## (101) face of α-cristobalite (SiO2) bearing 4.9 single silanols (≡Si–OH) per square nanometre, reaction O-AlMe2* + MeOH → O-AlMe(OMe)* + CH4 (co-reactant's ligand exchange; following O-H* + AlMe3 → O-AlMe2* + CH4; the grafted Al is bonded to one O and one OH of the surface), simulation box cross-sectional area: 1.63 nm2
HSE06-D3(BJ)//r²SCAN+rVV10 with a ωB97M-V cluster correction results
remark: r2SCAN+rVV10 missed its lab check on barriers
activation energy Ea measured from the adsorbed state: 1.01 eV
transition-state energy relative to the separated reactants: 0.08 eV
E(TS) − E(adsorbed products): 1.39 eV